Simulation summary

We ran HSE06//r2SCAN+rVV10 on a single Sn adatom on bare α-Al2O3(0001) (remark: the same calculation in r2SCAN+rVV10 missed its lab check on barriers) and found that its lowest hopping diffusion barrier is 0.308 eV.
We ran transition-state theory on PBEsol with r2SCAN+rVV10's prefactor on an isolated W adatom on Cu(111) under 3% biaxial compressive strain (remark: not checked against measurements; only a scale, as the barrier is under 3 kT) and found that its Γ_hop per path in the easiest direction at 25 °C is 2.1e+11 s⁻¹, its Γ_hop per path in the easiest direction at 100 °C is 3e+11 s⁻¹, its Γ_hop per path in the easiest direction at 250 °C is 4.4e+11 s⁻¹ and its Γ_hop per path in the easiest direction at 400 °C is 5.4e+11 s⁻¹.
We ran DFT (r2SCAN) on Ga at the coincidence interface of Mo(110) with TiN(001) (substituting for Mo 3.2 Å from the interface plane, one solute atom per 0.84 nm², matched at 12:10 surface cells, rotated by 26.2°, TiN strained by -1.9% and -4.1%) (remark: not checked against measurements; an idealized interface, with no sites tried inside the TiN) and found that its segregation energy ΔE_seg from a bulk Mo substitutional site (negative if bound) is -0.18 eV.
We ran G0W0@ωB97X-D3(BJ)//ωB97X-D3(BJ) on gaseous POF (name: fluorooxophosphorus) (remark: not checked against measurements) and found that its binding energy of occupied level 5, counted from the highest, with levels of like energy grouped is 20.8 eV, its binding energy of occupied level 6, counted from the highest, with levels of like energy grouped is 31.9 eV and its binding energy of occupied level 7, counted from the highest, with levels of like energy grouped is 38.7 eV.